We ran DLPNO-CCSD(T)/CBS//B3LYP-D4 plus ωB97M-V/SMD solvation on the oxidation of the Si-Si bond in the silicon cluster model SiH(SiH3)2-SiH3 by Cl2 in aqueous solution (3 further explicit waters, etchant at 1 mol/L, one-step oxidation) (remark: this method missed its lab check; the change with temperature is unreliable) and found that its log10 of the Eyring rate per bond in s⁻¹ (80 °C, 1 mol/L of etchant) is -3.2.
We ran LC-ωPBE-D3(BJ)/SMD//B3LYP-D4 on the aqueous cleavage of the Si-O bond of SiH-O at a corner of the cage Si4O6, whose other corners bear H (a cluster model of hydrogen silsesquioxane) by HF with H3O⁺ (3 further explicit waters, etchant at 1 mol/L, its parts already together, associative path) (remark: this method missed its lab check; the change with temperature is unreliable) and found that its log10 of the Eyring rate per bond in s⁻¹ (80 °C, 1 mol/L of preassociated etchant) is 4.4.
We ran PBE0-D3(BJ)/SMD//B3LYP-D4 on water attack on a Si(OH)3-CH2SiH3 cluster representing SiC or SiCO with Si–C bond rupture in aqueous medium (no further explicit waters, etchant at 1 mol/L, direct path with no adduct) (remark: this method missed its lab check; the change with temperature is unreliable) and found that its log10 of the Eyring rate per bond in s⁻¹ (80 °C, in pure water) is -17.1 and its log10 of the Eyring rate per bond in s⁻¹ (160 °C, in pure water) is -12.5.
We ran PBE0-D3(BJ)/SMD//B3LYP-D4 on the aqueous cleavage of the Si-N bond of Si(NHSiH3)(OH)2-NHSiH3 (a cluster model of silicon nitride) by HF with H3O⁺ (3 further explicit waters, etchant at 1 mol/L, its parts already together, associative path) (remark: this method missed its lab check; the change with temperature is unreliable; rough, as its top isn't a saddle; ωB97M-V's Si-N barriers are far below those from measured etch rates) and found that its log10 of the Eyring rate per bond in s⁻¹ (80 °C, 1 mol/L of preassociated etchant) is 6.4.
When the aqueous cleavage of the Si-H bond of Si(SiH3)(NH2)(OH)-H (a cluster model of silicon with nitrogen) by HF (3 further explicit waters, etchant at 1 mol/L, associative path) is calculated with r2SCAN-D4/SMD//B3LYP-D4 (remark: this method missed its lab check; the change with temperature is unreliable; probably overstates the barrier, as another protonated group would leave first), the log10 of the Eyring rate per bond in s⁻¹ (80 °C, 1 mol/L of etchant) is -0.1.
We ran LC-ωPBE-D3(BJ)/SMD//B3LYP-D4 on Si-N bond breaking by H2O (H2SO4-assisted, aqueous, Si3N4 cluster model Si(OH)3-NHSiH3) (3 further explicit waters, etchant at 1 mol/L, its parts already together, associative path) (remark: this method missed its lab check; the change with temperature is unreliable; ωB97M-V's Si-N barriers are far below those from measured etch rates) and found that its log10 of the Eyring rate per bond in s⁻¹ (80 °C, 1 mol/L of preassociated etchant) is 7.0 and its log10 of the Eyring rate per bond in s⁻¹ (160 °C, 1 mol/L of preassociated etchant) is 6.1.
When the Si-O hydrolysis step in acidic wet etching of SiO2 (modeled by the Si(OH)2F-OSiH3 cluster) with aqueous H3O⁺ (2 further explicit waters, etchant at 1 mol/L, associative path) is calculated with LC-ωPBE-D3(BJ)/SMD//B3LYP-D4 (remark: this method missed its lab check; the change with temperature is unreliable; probably too high, as the hydronium must stay beside the bond), the log10 of the Eyring rate per bond in s⁻¹ (80 °C, 1 mol/L of etchant) is -0.7 and the log10 of the Eyring rate per bond in s⁻¹ (160 °C, 1 mol/L of etchant) is 0.2.
When the aqueous cleavage of the Si-N bond of Si(NHSiH3)2(OH)-NHSiH3 (a cluster model of silicon nitride) by NH2OH (by its O) (3 further explicit waters, etchant at 1 mol/L, associative path) is calculated with ωB97M-V/C-PCM//B3LYP-D4 (remark: this method missed its lab check; the change with temperature is unreliable; ωB97M-V's Si-N barriers are far below those from measured etch rates), the log10 of the Eyring rate per bond in s⁻¹ (80 °C, 1 mol/L of etchant) is 0.3.
We ran DLPNO-CCSD(T)/CBS//B3LYP-D4 plus ωB97M-V/SMD solvation on the aqueous cleavage of the B-O bond of B(OH)2-OPO(OH)2 (a cluster model of borophosphosilicate glass) by OH⁻ (3 further explicit waters, etchant at 1 mol/L, associative path) (remark: this method missed its lab check; the change with temperature is unreliable) and found that its log10 of the Eyring rate per bond in s⁻¹ (80 °C, 1 mol/L of etchant) is 8.8.
When the hydrolysis of the Si-Si bond in SiH(SiH3)F-SiH3 (a cluster model of silicon) in aqueous solution (3 further explicit waters, in pure water, associative path) is calculated with r2SCAN-D4/SMD//B3LYP-D4 (remark: this method missed its lab check; the change with temperature is unreliable), the log10 of the Eyring rate per bond in s⁻¹ (80 °C, in pure water) is -0.6 and the log10 of the Eyring rate per bond in s⁻¹ (160 °C, in pure water) is 0.5.
When the aqueous oxidation of the Si-Si bond of Si(SiH3)(PH2)(OH)-SiH3 (a cluster model of silicon with phosphorus) by HO2⁻ (3 further explicit waters, etchant at 1 mol/L, multistep oxidation) is calculated with ωB97M-V/C-PCM//B3LYP-D4 (remark: this method missed its lab check; the change with temperature is unreliable), the log10 of the Eyring rate per bond in s⁻¹ (80 °C, 1 mol/L of etchant) is 7.9.
When the aqueous cleavage of the Si-O bond of Si(OH)F2-OSiH3 (a cluster model of SiO2) by NH2OH (by its O) (3 further explicit waters, etchant at 1 mol/L, associative path) is calculated with r2SCAN-D4/SMD//B3LYP-D4 (remark: this method missed its lab check; the change with temperature is unreliable), the log10 of the Eyring rate per bond in s⁻¹ (80 °C, 1 mol/L of etchant) is 4.4.
We ran LC-ωPBE-D3(BJ)/SMD//B3LYP-D4 on the aqueous-phase oxidation of SiH(GeH3)(OH)-GeH3 (a model cluster for SiGe) with H2O2 at the Si-Ge bond (3 further explicit waters, etchant at 1 mol/L, multistep oxidation) (remark: this method missed its lab check; the change with temperature is unreliable; ωB97M-V's barriers for Ge and SiGe are far above those from measured etch rates) and found that its log10 of the Eyring rate per bond in s⁻¹ (80 °C, 1 mol/L of etchant) is -4.9.
We ran LC-ωPBE-D3(BJ)/SMD//B3LYP-D4 on OH⁻-mediated Si–O bond scission in aqueous Si(OH)3-OGa(OH)2(H2O) (a molecular model of gallium silicate) (3 further explicit waters, etchant at 1 mol/L, associative path) (remark: this method missed its lab check; the change with temperature is unreliable; the metal has fewer neighbors than in many solids, so may react far more easily than its film; the metal may hold too few waters; forms with a further bridge, which can be much lower, were left out) and found that its log10 of the Eyring rate per bond in s⁻¹ (80 °C, 1 mol/L of etchant) is -2.0.
We ran LC-ωPBE-D3(BJ)/SMD//B3LYP-D4 on Si–H bond cleavage by H2O in the Si(GeH3)(SiH3)2–H cluster model of SiGe in aqueous solution (3 further explicit waters, in pure water, associative path) (remark: this method missed its lab check; the change with temperature is unreliable) and found that its log10 of the Eyring rate per bond in s⁻¹ (80 °C, in pure water) is -9.7 and its log10 of the Eyring rate per bond in s⁻¹ (160 °C, in pure water) is -7.1.
When aqueous H2O2 oxidation of the Ge–H bond in the SiGe model cluster Ge(SiH3)3–H (3 further explicit waters, etchant at 1 mol/L, one-step oxidation) is calculated with ωB97M-V/C-PCM//B3LYP-D4 (remark: this method missed its lab check; the change with temperature is unreliable; B3LYP-D4 and ωB97M-V disagree, so the saddle may be misplaced; probably too high, as this functional overestimates saddles with a long O-O bond; ωB97M-V's barriers for Ge and SiGe are far above those from measured etch rates), the log10 of the Eyring rate per bond in s⁻¹ (80 °C, 1 mol/L of etchant) is -13.2.
We ran r2SCAN-D4/SMD//B3LYP-D4 on OH⁻-induced rupture of the Si–Si bond in the model SiGe cluster SiH(GeH3)(SiH3)-SiH3 in water (3 further explicit waters, etchant at 1 mol/L, associative path) (remark: this method missed its lab check; the change with temperature is unreliable) and found that its log10 of the Eyring rate per bond in s⁻¹ (80 °C, 1 mol/L of etchant) is 1.6.
We ran LC-ωPBE-D3(BJ)/SMD//B3LYP-D4 on the two-HF pathway for Mo–O cleavage in the MoO2(OH)-OMoO2OH model of MoO3 in aqueous solution (3 further explicit waters, etchant at 1 mol/L, its parts already together, a path on which the metal first binds the new group) (remark: this method missed its lab check; the change with temperature is unreliable; the metal has fewer neighbors than in many solids, so may react far more easily than its film; the metal may hold too few waters; ωB97M-V's barriers on metals are below measured ones; forms with a further bridge, which can be much lower, were left out) and found that its log10 of the Eyring rate per bond in s⁻¹ (80 °C, 1 mol/L of preassociated etchant) is 5.6.
We ran DLPNO-CCSD(T)/CBS//B3LYP-D4 plus ωB97M-V/SMD solvation on the aqueous cleavage of the Si-N bond of Si(NH2)3-NH2 (a cluster model of silicon nitride) by H2O2 (keeping its O-O bond) (3 further explicit waters, etchant at 1 mol/L, associative path) (remark: this method missed its lab check; the change with temperature is unreliable; ωB97M-V's Si-N barriers are far below those from measured etch rates) and found that its log10 of the Eyring rate per bond in s⁻¹ (80 °C, 1 mol/L of etchant) is 2.7.
We ran PBE0-D3(BJ)/SMD//B3LYP-D4 on neutral Ge–O bond hydrolysis in Ge(OH)F2–OGe(OH)3 (GeO2 cluster model) in water (3 further explicit waters, in pure water, associative path) (remark: this method missed its lab check; the change with temperature is unreliable) and found that its log10 of the Eyring rate per bond in s⁻¹ (80 °C, in pure water) is 8.7 and its log10 of the Eyring rate per bond in s⁻¹ (160 °C, in pure water) is 8.2.
When the aqueous cleavage of the Si-O bond of Si(OSiH3)(OH)2-OSiH3 (a cluster model of SiO2) by H2SO4 (3 further explicit waters, etchant at 1 mol/L, its parts already together, associative path) is calculated with LC-ωPBE-D3(BJ)/SMD//B3LYP-D4 (remark: this method missed its lab check; the change with temperature is unreliable), the log10 of the Eyring rate per bond in s⁻¹ (80 °C, 1 mol/L of preassociated etchant) is 0.5 and the log10 of the Eyring rate per bond in s⁻¹ (160 °C, 1 mol/L of preassociated etchant) is 0.8.
When the aqueous cleavage of the Si-Cl bond of SiH3-Cl by OH⁻ (3 further explicit waters, etchant at 1 mol/L, direct path with no adduct) is calculated with r2SCAN-D4/SMD//B3LYP-D4 (remark: this method missed its lab check; the change with temperature is unreliable; rough, as its top isn't a saddle), the log10 of the Eyring rate per bond in s⁻¹ (80 °C, 1 mol/L of etchant) is 7.0.
We ran LC-ωPBE-D3(BJ)/SMD//B3LYP-D4 on the aqueous oxidation of the Si-Si bond of SiH3-SiH3 (a cluster model of silicon) by HO2⁻ (3 further explicit waters, etchant at 1 mol/L, multistep oxidation) (remark: this method missed its lab check; the change with temperature is unreliable) and found that its log10 of the Eyring rate per bond in s⁻¹ (80 °C, 1 mol/L of etchant) is 0.8.
When aqueous-phase Sn–O bond scission in the SnO2 cluster model Sn(OH)3-OSn(OH)3 by HO2⁻ without O–O cleavage in the anion (3 further explicit waters, etchant at 1 mol/L, a path on which the metal first binds the new group) is calculated with r2SCAN-D4/SMD//B3LYP-D4 (remark: this method missed its lab check; the change with temperature is unreliable; the metal has fewer neighbors than in many solids, so may react far more easily than its film; the metal may hold too few waters; ωB97M-V's barriers on metals are below measured ones; forms with a further bridge, which can be much lower, were left out), the log10 of the Eyring rate per bond in s⁻¹ (80 °C, 1 mol/L of etchant) is 7.0.
When the cleavage of the Ge–Si bond by aqueous F⁻ in the Ge(SiH3)(OH)2-SiH3 cluster model of SiGe (3 further explicit waters, etchant at 1 mol/L, associative path) is calculated with LC-ωPBE-D3(BJ)/SMD//B3LYP-D4 (remark: this method missed its lab check; the change with temperature is unreliable; ωB97M-V's barriers for Ge and SiGe are far above those from measured etch rates), the log10 of the Eyring rate per bond in s⁻¹ (80 °C, 1 mol/L of etchant) is -9.8.
When the aqueous-phase H2O2/HF oxidation of the Si–Si bond in a SiH2(SiH3)-SiH3 cluster representing silicon (3 further explicit waters, etchant at 1 mol/L, its parts already together, one-step oxidation) is calculated with DLPNO-CCSD(T)/CBS//B3LYP-D4 plus ωB97M-V/SMD solvation (remark: this method missed its lab check; the change with temperature is unreliable), the log10 of the Eyring rate per bond in s⁻¹ (80 °C, 1 mol/L of preassociated etchant) is -7.1.
We ran PBE0-D3(BJ)/SMD//B3LYP-D4 on Si–H bond cleavage in SiF3-H by OH⁻ in aqueous solution (3 further explicit waters, etchant at 1 mol/L, associative path) (remark: this method missed its lab check; the change with temperature is unreliable) and found that its log10 of the Eyring rate per bond in s⁻¹ (80 °C, 1 mol/L of etchant) is -1.1.
We ran r2SCAN-D4/SMD//B3LYP-D4 on the aqueous cleavage of the Ga-N bond of Ga(OH)2(H2O)-NHGa(OH)2(H2O) (a cluster model of GaN) by H2O2 (keeping its O-O bond) (3 further explicit waters, etchant at 1 mol/L, a path on which the metal first binds the new group) (remark: this method missed its lab check; the change with temperature is unreliable; the metal has fewer neighbors than in many solids, so may react far more easily than its film; the metal may hold too few waters; ωB97M-V's barriers on metals are below measured ones; forms with a further bridge, which can be much lower, were left out) and found that its log10 of the Eyring rate per bond in s⁻¹ (80 °C, 1 mol/L of etchant) is 2.6.
We ran LC-ωPBE-D3(BJ)/SMD//B3LYP-D4 on neutral Ge–Sn bond hydrolysis in Ge(OH)3–SnH3 (GeSn cluster model) in water (3 further explicit waters, in pure water, associative path) (remark: this method missed its lab check; the change with temperature is unreliable) and found that its log10 of the Eyring rate per bond in s⁻¹ (80 °C, in pure water) is -9.5 and its log10 of the Eyring rate per bond in s⁻¹ (160 °C, in pure water) is -7.2.
We ran PBE0-D3(BJ)/SMD//B3LYP-D4 on the aqueous cleavage of the Si-Si bond of SiF3-Si(SiH3)3 (a cluster model of silicon) by OH⁻ (3 further explicit waters, etchant at 1 mol/L, associative path) (remark: this method missed its lab check; the change with temperature is unreliable) and found that its log10 of the Eyring rate per bond in s⁻¹ (80 °C, 1 mol/L of etchant) is 4.4.
We ran r2SCAN-D4/SMD//B3LYP-D4 on the Al-O hydrolysis step in acidic wet etching of Al2O3 (modeled by the AlF2(H2O)-OAl(OH)2(H2O) cluster) with aqueous H3O⁺ (3 further explicit waters, etchant at 1 mol/L, hydrolysis) (remark: this method missed its lab check; the change with temperature is unreliable; the metal has fewer neighbors than in many solids, so may react far more easily than its film; the metal may hold too few waters; ωB97M-V's barriers on metals are below measured ones; forms with a further bridge, which can be much lower, were left out) and found that its log10 of the Eyring rate per bond in s⁻¹ (80 °C, 1 mol/L of etchant) is 5.0 and its log10 of the Eyring rate per bond in s⁻¹ (160 °C, 1 mol/L of etchant) is 6.3.
When the attack of H3PO4(aq) that breaks the Si–N bond of Si(NH2)2F-N(SiH3)2 (a cluster representing silicon nitride) (3 further explicit waters, etchant at 1 mol/L, associative path) is calculated with ωB97M-V/C-PCM//B3LYP-D4 (remark: this method missed its lab check; the change with temperature is unreliable; probably overstates the barrier, as another protonated group would leave first; ωB97M-V's Si-N barriers are far below those from measured etch rates), the log10 of the Eyring rate per bond in s⁻¹ (80 °C, 1 mol/L of etchant) is 4.4 and the log10 of the Eyring rate per bond in s⁻¹ (160 °C, 1 mol/L of etchant) is 5.7.